First-principles data

At the r2SCAN molecular dynamics level, one impact of a neutral 15 eV He atom on pristine tungsten (100) surface (incident along the normal, on a line that passes 1.08 Å from W at the top and 1.44 Å from W 1.5 Å below the top, slab at 0 K) (remark: not checked against measurements; one trajectory, not a mean) shows a number of target bonds broken and not re-formed of 0.00.
At the r2SCAN molecular dynamics level, one impact of a neutral 6.8 eV Xe atom on bare Pt(111) (incident at 45° from the normal, on a line that passes 1.17 Å from Pt at the top and 1.94 Å from Pt at the top, slab at 0 K) (remark: not checked against measurements; one trajectory, not a mean) shows a number of target bonds broken and not re-formed of 0.00.
At the r2SCAN molecular dynamics level, one impact of a neutral 30 eV Ar atom on graphite(0001) surface (incident along the normal, aimed at a point 0.1 Å from the highest C atom, on a line that passes 0.10 Å from C at the top and 1.36 Å from C at the top, slab at 0 K) (remark: not checked against measurements; one trajectory, not a mean) shows a number of target bonds broken and not re-formed of 0.00.